DFT results

Ru (0001), bare, reaction HfCp(NMe2)3 → C11H22HfN3* + H* (by C-H scission; HfCp(NMe2)3 = (cyclopentadienyl)tris(dimethylamido)hafnium) at a full inhibitor layer of benzaldehyde (bound by benzaldehyde → C7H5O* + ½ H2; 2.5 per nm²), 1.57 nm² cell, gas at 10 Pa
functional: transition-state theory on optB88-vdW//r2SCAN+rVV10
remark: not checked against measurements; with estimated vibrations
Arrhenius activation energy for reaction from the adsorbed state (250 °C): 1.12 eV
base-10 logarithm of the unimolecular rate constant from the adsorbed state in s⁻¹ at 250 °C: -2.4
log10 of the reaction probability at 250 °C: -11.3

amorphous Al₂O₃ with 7.2 OH/nm², reaction O-[C2H6ClSi]* + MoCl5 → O-MoCl4* + [C2H6ClSi]Cl at a full inhibitor layer of dichlorodimethylsilane (bound by SiMe2Cl2 + H* → SiC2H6Cl* + HCl; 3.6 per nm²), 1.11 nm² cell, gas at 10 Pa
functional: transition-state theory on HSE06-D3(BJ)//r2SCAN+rVV10
remark: not checked against measurements; from a constrained structure, not a true saddle; one patch of a glass that a learned potential made; the slab has a lower form; with estimated vibrations
Arrhenius activation energy for reaction from the adsorbed state (400 °C): 3.48 eV
base-10 logarithm of the unimolecular rate constant from the adsorbed state in s⁻¹ at 400 °C: -15.7
log10 of the reaction probability at 400 °C: -28.6

amorphous SiO₂ with 4.1 OH/nm², reaction O-H* + Hf(NO3)4 → O-Hf(NO3)3* + HNO3 at a full inhibitor layer of bis(dimethylamino)dimethylsilane (bound by SiMe2(NMe2)2 + H* → SiC4H12N* + C2H7N; 2.1 per nm²), less one molecule per cell,, 1.45 nm² cell, gas at 10 Pa
functional: transition-state theory on r2SCAN+rVV10
remark: not checked against measurements; one patch of a glass that a learned potential made; the reference layer relaxed to a lower form; the slab has a lower form; with estimated vibrations
Arrhenius activation energy for reaction from the adsorbed state (250 °C): 0.25 eV
log10(A / s⁻¹) for the reaction from the adsorbed state at 250 °C: 11.1
base-10 logarithm of the unimolecular rate constant from the adsorbed state in s⁻¹ at 250 °C: 8.8
common logarithm of the rate coefficient for the reverse process (per second) at 250 °C: 13.0
Arrhenius-form activation energy for release of the gaseous product from the surface at 250 °C: 0.58 eV
log10 of the attempt frequency for desorption of the volatile product in s⁻¹ at 250 °C: 18.0

amorphous Si₃N₄ with 4.3×10¹⁴ cm⁻² NH₂ and 4.3×10¹⁴ cm⁻² NH, reaction Ru(tmm)(CO)3 → Ru(tmm)(CO)2* + CO (Ru(tmm)(CO)3 = tricarbonyl(trimethylenemethane)ruthenium) at a full inhibitor layer of benzotriazole (bound by benzotriazole + NH2* → C6H4N3* + NH3; 3.4 per nm²), 1.16 nm² cell, gas at 10 Pa
functional: transition-state theory on ωB97M-V//r2SCAN+rVV10
remark: not checked against measurements; from a constrained structure, not a true saddle; its edge-sharing tetrahedra may be unusually reactive; one patch of a glass that a learned potential made; the slab has a lower form; with estimated vibrations
Arrhenius activation energy for reaction from the adsorbed state (250 °C): 3.30 eV
base-10 logarithm of the unimolecular rate constant from the adsorbed state in s⁻¹ at 250 °C: -18.3
log10 of the reaction probability at 250 °C: -30.3

clean TiN(100), reaction [C4H9S]* + Ru(tmm)(CO)3 → [C4H9S]Ru(tmm)(CO)2* + CO (Ru(tmm)(CO)3 = tricarbonyl(trimethylenemethane)ruthenium) at a full inhibitor layer of butanethiol (bound by BuSH → C4H9S* + ½ H2; 5.6 per nm²), 1.78 nm² cell, gas at 10 Pa
functional: transition-state theory on rev-vdW-DF2//r2SCAN+rVV10
remark: not checked against measurements; from a constrained structure, not a true saddle; its electronic state is in doubt; the reference layer relaxed to a lower form; with estimated vibrations
Arrhenius activation energy for reaction from the adsorbed state (250 °C): 5.25 eV
base-10 logarithm of the unimolecular rate constant from the adsorbed state in s⁻¹ at 250 °C: -39.3

amorphous HfO₂ with 6.7 OH/nm², reaction Ru(tmm)(CO)3 → Ru(tmm)(CO)2* + CO (Ru(tmm)(CO)3 = tricarbonyl(trimethylenemethane)ruthenium) at a full inhibitor layer of 3-hexyne (bound by hexyne + H* → C6H11*; 2.5 per nm²), less one molecule per cell,, 1.19 nm² cell, gas at 10 Pa
functional: transition-state theory on r2SCAN+rVV10
remark: not checked against measurements; one patch of a glass that a learned potential made; with estimated vibrations
Arrhenius activation energy for reaction from the adsorbed state (250 °C): 2.02 eV
log10(A / s⁻¹) for the reaction from the adsorbed state at 250 °C: 13.2
base-10 logarithm of the unimolecular rate constant from the adsorbed state in s⁻¹ at 250 °C: -6.2
common logarithm of the rate coefficient for the reverse process (per second) at 250 °C: 10.9
log10 of the reaction probability at 250 °C: -17.3

bare W(110), reaction [C2H5O]* + HfCp2Me2 → Me* + [C2H5O]Hf(C5H5)2Me (HfCp2Me2 = bis(cyclopentadienyl)dimethylhafnium) at a full inhibitor layer of ethanol (bound by EtOH → C2H5O* + ½ H2; 6.7 per nm²), less one molecule per cell,, 1.48 nm² cell, gas at 10 Pa
functional: transition-state theory on r2SCAN+rVV10
remark: not checked against measurements; a higher saddle may lie on the way; an inhibitor lifts off the surface, over an unknown barrier; from a constrained structure, not a true saddle; includes a rearrangement of the surface; the reference layer relaxed to a lower form; the top may be a constrained point on the way into the layer; with estimated vibrations
Arrhenius activation energy for reaction from the adsorbed state (250 °C): 2.23 eV
log10(A / s⁻¹) for the reaction from the adsorbed state at 250 °C: 10.0
base-10 logarithm of the unimolecular rate constant from the adsorbed state in s⁻¹ at 250 °C: -11.5
common logarithm of the rate coefficient for the reverse process (per second) at 250 °C: -13.1
log10 of the reaction probability at 250 °C: -23.6

Cu (111), bare, reaction AlMe3 → C3H8Al* + H* (by C-H scission; AlMe3 = trimethylaluminium) at a full inhibitor layer of butanethiol (bound by BuSH → C4H9S* + ½ H2; 6.1 per nm²), less one molecule per cell,, 1.48 nm² cell, gas at 10 Pa
functional: transition-state theory on rev-vdW-DF2//r2SCAN+rVV10
remark: not checked against measurements; an unconfirmed saddle; with estimated vibrations
Arrhenius activation energy for reaction from the adsorbed state (250 °C): 1.09 eV
base-10 logarithm of the unimolecular rate constant from the adsorbed state in s⁻¹ at 250 °C: 2.4
common logarithm of the rate coefficient for the reverse process (per second) at 250 °C: 5.1
log10 of the reaction probability at 250 °C: -12.3

Mo (110), bare, reaction [C4H9S]* + TaCl5 → Cl* + [C4H9S]TaCl4* at a full inhibitor layer of butanethiol (bound by BuSH → C4H9S* + ½ H2; 5.9 per nm²), less one molecule per cell,, 1.54 nm² cell, gas at 10 Pa
functional: transition-state theory on r2SCAN+rVV10
remark: not checked against measurements; from a constrained structure, not a true saddle; the adsorbed precursor is ionized, so this holds only at about one per cell; the top may be a constrained point on the way into the layer; with estimated vibrations
Arrhenius activation energy for reaction from the adsorbed state (400 °C): 1.19 eV
log10(A / s⁻¹) for the reaction from the adsorbed state at 400 °C: 12.6
base-10 logarithm of the unimolecular rate constant from the adsorbed state in s⁻¹ at 400 °C: 3.8